First-principles data

crystal	space group	theory	min. optical phonon freq. at Γ (imag. as negative) [cm^-1]
MnFe$_2$Ni$_3$	Pmmm, orthorhombic	PET-OMat-S (machine-learned potential)	93.11
Hf$_2$N$_2$S	P6$_3$/mmc, hexagonal	PET-OMAD-S (machine-learned potential)	50.94
Sn$_2$ZnO$_3$	P2$_1$/m, monoclinic	PBE+D3(BJ)	46.80
InGa$_2$Sb$_3$	Imm2, orthorhombic	PET-MAD-S 1.6+D3(BJ) (machine-learned potential)	48.61
Al5PAs3Sb	R3m	LDA	43.75
TiVO4	P-421m	PBE	-62.65
VWN$_2$	Imm2, orthorhombic	SevenNet-0 (machine-learned potential)	133.2
WMo$_3$S$_8$	Cm, monoclinic	PET-OMat-S+D3(BJ) (machine-learned potential)	142.8
CoCu	C2/m, monoclinic	PET-OMat-S (machine-learned potential)	112.4
InAlO$_3$	Cc, monoclinic	MACE-MPA-0 (machine-learned potential)	97.29
Au2AgSn	P-6m2	LDA	82.45
Hg$_4$S$_2$SeTe	Cm, monoclinic	MACE-MPA-0 (machine-learned potential)	18.30